DFT results

amorphous InGaZnO4 of low density (5.24 g/cm³), O atom (neighbours Ga at 1.85 Å (which has 4 O), Zn at 1.91 Å (3 O), Zn at 2.06 Å (4 O), Zn at 2.08 Å (3 O); 3.04 Å from the defect) at an O vacancy (charge 0; the missing O was bonded to 1 Ga and 3 Zn; nearest metals Ga at 1.6 Å, Zn at 1.7 Å, Zn at 2.5 Å, Zn at 2.6 Å and Zn at 3.7 Å) | DFT (r2SCAN) (remark: such values missed their lab check; a learned potential made the glass) | quadrupole coupling C_Q of ¹⁷O: 2.42 MHz | field-gradient asymmetry η: 0.81